{"compound": "YIr2Si2", "space_group": "P4/nmm", "method": "r²SCAN", "weight gain in the first step of magnesium uptake [%]": 9.2}
{"compound": "BeZr2B3", "space_group": "P6/mmm", "method": "r²SCAN", "weight gain in the first step of magnesium uptake [%]": 1.3}
{"compound": "eta-Co2Ti4O", "method": "r²SCAN", "weight gain in the first step of magnesium uptake [%]": 2.5}
{"compound": "ZrSc3O", "space_group": "P4/mmm", "method": "r²SCAN", "weight gain in the first step of magnesium uptake [%]": 9.5}